At the DFT-PBEsol level, LiGaSSe (I2₁2₁2₁) ((010)-plane biaxial strain: -3%) shows an energy relative to the unstrained cell of 7.849 meV/atom and a mean in-plane stress, positive in tension of -2.045 GPa.
At the DFT-r2SCAN level, InAl2NP2 (I-4m2) (-3% uniaxial strain along [001]) shows an energy relative to the unstrained cell of 3.669 meV/atom and a uniaxial stress, positive in tension of -2.098 GPa.
At the DFT-PBEsol level, CsRb2MgBr5 (Immm) (-1.5% biaxial strain in the (100) plane) shows an energy relative to the unstrained cell of 2.014 meV/atom and a mean in-plane stress, positive in tension of -0.620 GPa.
According to PET-OMAD-S+D3(BJ) (machine-learned potential), Al₃AsSb₂ (I4̄m2) (ε_biax = -3.6% in the (001) plane, all other strains zero) has an energy relative to the unstrained cell of 30.41 meV/atom and a mean in-plane stress, positive in tension of -5.590 GPa.
According to r²SCAN+rVV10, BaZnO₂ (P3₁21) (-3% strain along the [11̄00] axis, no transverse cell relaxation) has an energy relative to the unstrained cell of 6.912 meV/atom and a uniaxial stress, positive in tension of -4.545 GPa.
At the BEEF-vdW level, GaS (R3̄m) (sheared by +0.75% between the [112̄0] and [0001] axes) shows an energy relative to the unstrained cell of 0.012 meV/atom and a shear stress of 0.073 GPa.
At the DFT (LDA) level, Sc₃CuO₆ (P1̄) ((010)-plane biaxial strain: -1.5%) shows an energy relative to the unstrained cell of 5.485 meV/atom and a mean in-plane stress, positive in tension of -5.724 GPa.
According to PET-MAD-S 1.6 (machine-learned potential), Ba₂WO₅ (Pnma) (+1% axial strain in the [001] direction) has an energy relative to the unstrained cell of 0.562 meV/atom and a uniaxial stress, positive in tension of 1.156 GPa.
At the DFT-PBEsol level, Ag₅BrI₄ (I4/mmm) ((110)-plane biaxial strain: -1%) shows an energy relative to the unstrained cell of 1.346 meV/atom and a mean in-plane stress, positive in tension of -0.854 GPa.
At the SevenNet-0+D3(BJ) (machine-learned potential) level, scheelite-type ScVO₄ (I4₁/a) ((001)-plane biaxial strain: -1.5%) shows an energy relative to the unstrained cell of 4.779 meV/atom and a mean in-plane stress, positive in tension of -4.877 GPa.
According to PET-OMat-S+D3(BJ) (machine-learned potential), HfTi₂SiC₄ (P3m1) ((0001)-plane biaxial strain: -0.8%) has an energy relative to the unstrained cell of 0.891 meV/atom and a mean in-plane stress, positive in tension of -1.449 GPa.
At the DFT-PBEsol level, Ti3InN (Pm-3m) (+2% biaxial strain in the (001) plane) shows an energy relative to the unstrained cell of 4.499 meV/atom and a mean in-plane stress, positive in tension of 3.112 GPa.
According to Tersoff (force field), ZnO (I4cm) ((110)-plane biaxial strain: -3%) (remark: doubtful: it relaxed to a cell whose proportions differ from the given one's by over 8%) has an energy relative to the unstrained cell of 491.4 meV/atom and a mean in-plane stress, positive in tension of -161.8 GPa.
At the PET-OMat-S (machine-learned potential) level, Ba3SrAg4Se6 (Cm) (-1% biaxial strain in the (100) plane) shows an energy relative to the unstrained cell of 1.310 meV/atom and a mean in-plane stress, positive in tension of -0.754 GPa.
At the DFT (LDA) level, Sc2InN3 (P-3m1) (+0.5% uniaxial strain along [0001]) shows an energy relative to the unstrained cell of 0.267 meV/atom and a uniaxial stress, positive in tension of 1.802 GPa.
According to MACE-MPA-0 (machine-learned potential), KNa₂PO₃S (Cm) ((001)-plane biaxial strain: -1.5%) has an energy relative to the unstrained cell of 1.289 meV/atom and a mean in-plane stress, positive in tension of -0.815 GPa.
At the MACE-MPA-0+D3(BJ) (machine-learned potential) level, cinnabar (HgS) ((101̄0)-plane biaxial strain: -3%) shows an energy relative to the unstrained cell of 7.659 meV/atom and a mean in-plane stress, positive in tension of -1.809 GPa.
At the TM level, rhombohedral BiAlO₃ ((112̄0)-plane biaxial strain: +1.6%) shows an energy relative to the unstrained cell of 4.591 meV/atom and a mean in-plane stress, positive in tension of 4.434 GPa.
According to rev-vdW-DF2, InGaSSe (R3m) ((0001)-plane biaxial strain: -2%) has an energy relative to the unstrained cell of 6.635 meV/atom and a mean in-plane stress, positive in tension of -2.016 GPa.
According to DFT-PBEsol, Lu₂BiAsO₈ (C2) ((001)-plane biaxial strain: +2.4%) (remark: doubtful: the cells may differ in a second way, such as a distortion that only some of them made, so their differences needn't come from the stated change) has an energy relative to the unstrained cell of 5.595 meV/atom and a mean in-plane stress, positive in tension of 3.980 GPa.
According to PET-OMat-S (machine-learned potential), Sn₂Ge₂STe₃ (R3m) ((0001)-plane biaxial strain: -1.5%) has an energy relative to the unstrained cell of 2.196 meV/atom and a mean in-plane stress, positive in tension of -0.789 GPa.
At the PET-OMat-S (machine-learned potential) level, Al₂SiTe (I4̄2d) (sheared by +1.5% between the [001] and [100] axes) shows an energy relative to the unstrained cell of 0.610 meV/atom and a shear stress of 0.508 GPa.
According to SevenNet-0 (machine-learned potential), CsRbLa₂O₄ (P6̄m2) (ε_biax = +3% in the (0001) plane, all other strains zero) has an energy relative to the unstrained cell of 19.90 meV/atom and a mean in-plane stress, positive in tension of 4.867 GPa.
At the LDA+U level, Mg4ZnS3Se2 (R3m) (+1% biaxial strain in the (0001) plane) shows an energy relative to the unstrained cell of 1.458 meV/atom and a mean in-plane stress, positive in tension of 1.067 GPa.
At the r²SCAN+rVV10 level, BaCu₂GeSe₄ (I222) ((001)-plane biaxial strain: +1.5%) shows an energy relative to the unstrained cell of 2.748 meV/atom and a mean in-plane stress, positive in tension of 1.148 GPa.
According to DFT-PBEsol, chalcopyrite AgGaS₂ (I4̄2d) ((001)-plane biaxial strain: -4.5%) has an energy relative to the unstrained cell of 19.72 meV/atom and a mean in-plane stress, positive in tension of -3.448 GPa.
At the PET-OMAD-S (machine-learned potential) level, Li₂PbGeS₄ (I4̄2m) (-2.4% axial strain in the [001] direction) shows an energy relative to the unstrained cell of 1.307 meV/atom and a uniaxial stress, positive in tension of -0.903 GPa.
According to DFT-r2SCAN, InGaAl2O6 (R-3) (+0.5% uniaxial strain along [0001]) has an energy relative to the unstrained cell of 0.227 meV/atom and a uniaxial stress, positive in tension of 1.378 GPa.
At the PET-OMat-S (machine-learned potential) level, Pt₄Pd₃Si (I4/mmm) (sheared by +2.25% between the [110] and [001] axes) shows an energy relative to the unstrained cell of 1.490 meV/atom and a shear stress of 1.425 GPa.
According to SevenNet-l3i5 (machine-learned potential), Ca₂V₂O₇ (P1̄) ((001)-plane biaxial strain: +1%) has an energy relative to the unstrained cell of 1.229 meV/atom and a mean in-plane stress, positive in tension of 1.411 GPa.
At the r²SCAN+rVV10 level, CaCd2Zn2Te5 (R3m) (+1.5% uniaxial strain along [0001], other dimensions held) shows an energy relative to the unstrained cell of 1.813 meV/atom and a uniaxial stress, positive in tension of 1.145 GPa.
At the r²SCAN+D3(BJ) level, MgGa2Se2Te2 (C2) (+2% biaxial strain in the (100) plane) shows an energy relative to the unstrained cell of 3.645 meV/atom and a mean in-plane stress, positive in tension of 0.995 GPa.